Calculated properties

ωB97X-D3(BJ) run on product-side complex on the gas-phase ligand-exchange pathway from BH₂Br + AlH₃ to BH₃ + AlH₂Br, singlet finished: d(B–Br) for the bond broken by the reaction = 3.79 Å, MBO of the B–Br bond that breaks in the reaction = 0.00, d(Al–H) for the bond broken by the reaction = 1.75 Å, MBO of the Al–H bond that breaks in the reaction = 0.44, B-H bond distance (bond that forms during the reaction) = 1.29 Å, MBO of the B–H bond that forms in the reaction = 0.52
r2SCAN meta-GGA run on ordered Hf₀.₅Zr₀.₅O₂ in No. 7, zirconium-site yttrium neighboring oxygen-site nitrogen (Y(Zr)–N(O)), polar orthorhombic phase, Hf and Zr in alternate (001) planes, charge +2, on the O site with 2 Hf at 2.04 to 2.13 Å and 1 Zr at 2.17 Å (remark: such values missed their lab check, which had only other elements) finished: defect-induced change in the 3d binding energy of one zirconium atom 4.7 Å from the center of the defect (initial-state model, relative to the perfect crystal) = 0.52 eV
ωB97X-D3(BJ) run on the reactant complex of the gas-phase protolysis MoO2(acac)2 + N2H4 → MoO2(NH2NH)(acac) + Hacac, singlet; Hacac: acetylacetone (enol), acac: acetylacetonate finished: S − S(separated reactants) at 298 K and 1 bar = -155.1 J/(mol K), Hirshfeld charge of the first reactant fragment = 0.04 e
RPBE//r²SCAN+rVV10 run on CuCl (110) surface, reaction Cu(CO)2* + Cl* → Cu vacancy + CuCl(CO)2(g) at a top Cu atom (originally bonded to 3 Cl), 1.60 nm² cell (remark: not checked against measurements; a state may be metastable; the whole slab distorted, so it may not be the real surface) finished: E_des of the etch product = 0.17 eV
r²SCAN+rVV10 run on a-Si:H with 10 at.% H (H₁₂Si₁₀₈ model), reaction Si-H + NH3 → Si-NH2 + H2 of one molecule with one Si-H bond, at one 1.5 Å bond picked as typical, with the attacked Si bonded to H at 1.50, Si at 2.35, Si at 2.36 and Si at 2.36 Å, and the leaving H to 1 Si (remark: not checked against measurements; a learned potential made the glass; some cells of the glass have a lower form) finished: energy of the molecular precursor state relative to the gas-phase molecule plus the empty glass = 1.19 eV
r²SCAN+rVV10 run on (111)-oriented BaTiO₃/CaTiO₃ perovskite superlattice, 1 and 1 cation planes in turn, stress-free, space group R3, pseudocubic axes a ≤ b ≤ c (remark: this method missed its lab check; the cell is polar, so this may be a frozen ferroelectric's response) finished: soft phonon frequency for polarization along a = 108 cm⁻¹, b-axis soft-mode frequency = 108 cm⁻¹, polar soft-mode frequency ωSM along c = 108 cm⁻¹, fraction of the a-axis ionic permittivity due to the soft mode = 0.13, soft-mode share of the b-axis lattice permittivity = 0.13, proportion of the ionic dielectric response along c arising from the soft phonon = 0.13
r2SCAN meta-GGA run on zinc-blende GaAs in F-43m, Zr on Ga's site, net spin 0 μB at charge +1 and 1 μB at charge 0 (remark: this method missed its lab check) finished: donor level (+1/0) above Ev = 0.88 eV, donor level (+1/0) below Ec = 0.08 eV
LC-ωPBE run on trivalent Ge center back-bonded to two Ge atoms and one O atom near the Ge(001)/SiO₂ interface, 0.6 Å into the Ge from interface 1, total charge 0, reaction: Ge• + HCl → Ge-Cl + H (remark: one path at one site in one model; the released atom ends up bonded, not free; an end point may not be fully relaxed; may include a change elsewhere in the stack; the path dips below its start; not checked against measurements) finished: energy of the initial state with respect to the neutral dangling bond plus free HCl = 0.46 eV
HSE06-D3(BJ)//r²SCAN+rVV10 with a ωB97M-V cluster correction run on otherwise H-terminated Ge(110), reaction SiH2Br2(g) → SiH2Br* + Br* (dissociative adsorption) at two bonded surface atoms (bare Ge and bare Ge), 1.36 nm² cell (remark: r2SCAN+rVV10 missed its lab check on barriers) finished: activation barrier relative to the adsorbed state = 0.36 eV, ΔETS with reactants at infinite separation as reference = -0.20 eV, reverse activation energy = 1.81 eV, energetic span δE, max(Ej − Ei) with state j after state i = 0.36 eV
DFT (PBEsol) run on tetragonal (P42/nmc) HfO2 with Ba on 3.12% of the cation sites and W on 3.12% of the cation sites, stress-free, one quasi-random Hf30BaWO64 cell (remark: not checked against measurements; the tetragonal cell is distorted, and is tetragonal only on average) finished: mean optical dielectric constant = 5.20
B2GP-PLYP-D3(BJ)//ωB97X-D3(BJ) run on gas-phase ion-pair formation e⁻ + Hdmamp → CH3C(CH2)(CH3)OH⁻ + NMe2⁺ (rearranged) + e⁻, parent molecule: 1-dimethylamino-2-methyl-2-propanol (remark: not checked against measurements) finished: Eth (thermochemical, 0 K) = 8.46 eV
r²SCAN molecular dynamics run on (0001) graphite surface, one impact of a neutral 80 eV Ar atom, incident along the normal, aimed at a point 0.1 Å from the middle of the widest gap between the top atoms, on a line that passes 1.32 Å from C at the top and 1.36 Å from C at the top, slab at 0 K, depths below the host's highest atom, negative above it (remark: one trajectory, not a mean) finished: projectile kinetic energy at 20.2 fs = 23.24 eV, projectile kinetic energy at 26.8 fs = 17.86 eV, projectile kinetic energy at 149 fs = 1.72 eV, projectile kinetic energy at 324 fs = 1.45 eV, projectile kinetic energy at 506.3 fs = 0.63 eV, projectile kinetic energy at 699.1 fs = 0.82 eV
HSE06 hybrid DFT run on InAl3P4 in P-43m, interstitial Ta, an ordered alloy, with the pure elements as reservoirs (remark: a lower state may be missing; a hybrid suits this metal reservoir poorly; not checked against measurements) finished: defect formation energy at the valence band maximum (q = -1) = 6.52 eV
rev-vdW-DF2 run on amorphous Si₃N₄ with 4.3 NH₂/nm² and 4.3 NH/nm², band of the symmetric C-H stretch of CH3 bonded to N (the higher in wavenumber of 2 such; one mode per cell) at the reacting site after the step N-H* + Hf(NMe2)4 → N-Hf(NMe2)3* + HNMe2, 1.2 nm² cell (remark: not checked against measurements; one small patch, and a learned potential made the glass; the product may have lower forms) finished: IR intensity per cell from the dynamic dipole normal to the surface = 20 km/mol
a mean-field microkinetic model on RPBE//rev-vdW-DF2 (worse than guessing on published processes) run on RhCp(cod)/CH₃CH₂OH thermal ALD process for Rh on Rh(111), doses: 10 Pa for 2 s then 100 Pa for 10 s, with 5 s purges, cod: 1,5-cyclooctadiene (remark: this model missed its lab check; the model has no sink for the precursor's carbon, so any that stays limits growth; no growth of Rh, with solid C favoured; that may be false, as this functional puts deposition too far uphill) finished: net GPC (Rh, 400 °C) = 0.00 atoms/nm²
HSE06-D3(BJ)//r²SCAN+rVV10 run on HfF4(100) with one added HfF4 unit, reaction HfI3* + F* → HfFI3(g) at the added Hf atom (originally bonded to 6 F), 1.52 nm² cell (remark: not checked against measurements) finished: E_des of the etch product = 1.74 eV